r2SCAN+rVV10 run on In2S3 (P61) finished: m*_DOS (electrons) = 0.23 mₑ, conduction-band effective DOS at 300 K = 2.8e+18 per cm³, CB1–CB2 separation = 0.56 eV, hole eff. mass = 3.3 mₑ, mdh* = 3.6 mₑ, effective DOS Nv (T = 300 K) = 1.7e+20 per cm³
r2SCAN+rVV10 run on Rb2LiAlSb2 (Ibam) finished: energy above hull (E_hull) = 0.0 meV/atom, E_coh = 2.75 eV/atom, ρ_calc = 3.91 g/cm3, E_form (SOC) = -0.648 eV/atom